DFT results

Compound  Symmetry  System  Functional  Remark  Result
InGaZnO4 (amorphous)  -  O atom (of a hydroxyl; neighbours Zn at 1.97 Å (which has 4 O), Zn at 2.10 Å (5 O), In at 2.18 Å (6 O); H at 0.993 Å; 0.99 Å from the defect) at interstitial H (charge -1; as a hydroxyl; nearest metals Zn at 2.4 Å, Zn at 2.5 Å, Zn at 2.6 Å, In at 2.6 Å and Ga at 2.8 Å)  r2SCAN  not checked against measurements; a learned potential made the glass; it may ionize in a larger cell; metals trap two of the electrons, and in HSE06 such forms are almost never as stable as charge +1; without the cell's charged background, about 0.2 eV higher per unit of positive charge; with the core hole its sign may differ  initial-state O 1s binding-energy shift (relative to its element's mean in the defect-free film) 0.94 eV; initial-state O 1s binding-energy shift (relative to the same atom without the defect) 0.61 eV
O-bonded H_i⁺ at the (21-30) 180° domain wall in w-ZnO  -  an IDB* with a kink every 2½ cells, whose step moves those kinks, charge +1, one defect per 89 Å² of wall  r2SCAN on r2SCAN+rVV10 geometries  not checked against measurements  barrier for the same area of wall without the defect 0.486 eV
gas-phase reaction RuOF2 → RuOF + F  -  -  a collision-limit estimate on CCSD(T)//PBE0-D3(BJ) with Lindemann falloff  not checked against measurements; a ground state's spin is unsure; the program warned about an electronic state  log10 of an upper bound on the rate constant in s⁻¹ (300 °C, in 100 Pa of N2) -23.3
gas-phase conversion of Nb(CH3)3Cl2 to Nb(CH3)2Cl3 via protonolysis by HCl with release of CH4  -  -  ωB97M-V//ωB97X-D3(BJ)  this method missed its lab check on activation energies  activation enthalpy at 298 K (from separated reactants, singlet path) 39.5 kJ/mol
tetragonal (P42/nmc) ZrO2 with La on 6.25% of the cation sites and compensating vacancies on 1.56% of the O sites  -  clamped to the polar phase's (111) plane at +2% biaxial strain, in its own lowest orientation, one quasi-random Zr30La2O63 cell  r2SCAN+rVV10  the tetragonal cell is distorted, and is tetragonal only on average  density 5.978 g/cm³; effective polar phonon frequency 232 cm-1
rock-salt Ga0.75Sc0.25N doped with 4.17 at.% La (cation basis)  -  stress-free, one quasi-random Ga34Sc12La2N48 cell  PBEsol  the same calculation in HSE06 missed its lab check  theoretical band gap (counting any defect levels) 1.64 eV
acac overlayer on the mixed Co/Si termination of CoSi2(110)  -  1.21 nm² cell, acac: acetylacetonate  RPBE//rev-vdW-DF2  not checked against measurements  mean formation energy per adsorbate (0.8 per nm², against CH4(g), H2O(g) and H2(g)) 5.87 eV; mean formation energy per adsorbate (1.6 per nm², against CH4(g), H2O(g) and H2(g)) 6.01 eV; mean formation energy per adsorbate (2.5 per nm², against CH4(g), H2O(g) and H2(g)) 6.56 eV; mean formation energy per adsorbate (3.3 per nm², against CH4(g), H2O(g) and H2(g)) 6.87 eV; mean formation energy per adsorbate (4.9 per nm², against CH4(g), H2O(g) and H2(g)) 7.45 eV
Zn-Nb co-doped h-BN-like GaN (33.3% Zn, 16.7% Nb of cation sites), constrained to be planar  -  stress-free, one quasi-random Ga24Zn16Nb8N48 cell  r2SCAN+rVV10  the same calculation in HSE06 missed its lab check  theoretical band gap (counting any defect levels) 1.56 eV
PdAl  P213  -  r2SCAN + SOC + Boltzmann transport  the same calculation in r2SCAN missed its lab check  phonon-limited resistivity at 295 K 13.4 μΩ cm; phonon-limited resistivity at 373 K 17.5 μΩ cm; phonon-limited resistivity at 673 K 32.3 μΩ cm
the reaction TiI4* + AlH3* → AlH3I* + TiI3* on Al-terminated γ-TiAl(110)  -  -  r2SCAN+rVV10//rev-vdW-DF2  this method puts whole depositions too far uphill; the energy of spin polarization is rev-vdW-DF2's; an adsorbed state has a lower form, perhaps behind a barrier; a bond is so stretched that an adsorbate may be little more than its pieces; the slab's lower magnetic state isn't used  reaction energy (each species adsorbed separately) -2.16 eV
transition state of the gas-phase silylation IrCp(CO)2 + SiH4 → Ir(SiH3)(CO)2 + CpH  -  singlet path, step 2 of 2  ωB97X-D3(BJ)  -  H-C distance (bond that the reaction forms) 1.51 Å; H-C Mayer bond order (bond that the reaction forms) 0.43
TiN (100), bare  -  reaction Ru(dmbd)(CO)3 → Ru(CO)3* + dmbd* (Ru(dmbd)(CO)3 = tricarbonyl(2,3-dimethylbutadiene)ruthenium) at a full inhibitor layer of acetylacetone (enol) (bound by Hacac → C5H7O2* + ½ H2; 3.4 per nm²), 1.78 nm² cell  rev-vdW-DF2//r2SCAN+rVV10  not checked against measurements; from a constrained structure, not a true saddle  transition-state energy (relative to the separated reactants) 6.19 eV; shift of the transition-state energy by the inhibitor (inhibited less uninhibited surface, each at its best site) 6.68 eV
bare β-Mo2N(001)  -  surface Mo atom (bonded to 2 N; 0.4 Å below the surface's top heavy atom; one of 8 alike)  r2SCAN ΔSCF on r2SCAN+rVV10 geometries  its lab check passed, but had no case like this  core-level Mo 3d5/2 binding-energy shift (relative to the substrate's own line) -0.18 eV; initial-state part of the Mo 3d5/2 shift (relative to the substrate's own line) -0.12 eV; final-state (screening) part of the Mo 3d5/2 shift (relative to the substrate's own line) -0.06 eV
amorphous 1:3:6 indium-gallium-zinc oxide  -  O atom (neighbours Ga at 1.84 Å (which has 4 O), Zn at 2.00 Å (4 O), Zn at 2.03 Å (4 O), Zn at 2.04 Å (5 O)), defect-free, quenched sample 1, 1 eV broadening, energy scale calibrated to ZnO's measured peak  LAK with a full core hole on r2SCAN geometries  such values missed their lab check; a learned potential made the glass  onset of the O K-edge absorption (where the cross-section reaches 0.25 Mb) 532.54 eV; centroid of the O K-edge absorption (over 528 to 548 eV) 538.63 eV; peak energy of the O K-edge absorption (the only peak) 537.1 eV
isolated neutral Ni–Sr atom pair  -  lowest electronic state found, head-on collision, by centre-of-mass energy  scalar-relativistic CCSD(T)  not checked against measurements  distance of closest approach (at 1000 eV) 0.593 Å; distance of closest approach (at 3000 eV) 0.4123 Å
Al(CH3)2(ads) → Al(CH3)(ads) + CH3(ads) on Al3Ti(110) with Al termination  -  -  harmonic transition-state theory on optB88-vdW//rev-vdW-DF2  the same calculation in rev-vdW-DF2 missed its lab check on barriers; no saddle, as the path falls straight to the products  log10 of the forward rate constant in s⁻¹ (200 °C) 11.7; log10 of the forward rate constant in s⁻¹ (300 °C) 11.8; log10 of the forward rate constant in s⁻¹ (400 °C) 11.8; log10 of the backward rate constant in s⁻¹ (300 °C, per site at unit coverages) 11.4